{"formula": "CoNi₄Pd", "sg": "No. 216", "xc": "PBEsol+DMFT", "largest lasting moment of a d shell in the paramagnet [μB]": 1.610, "largest instantaneous moment of a d shell [μB]": 1.869}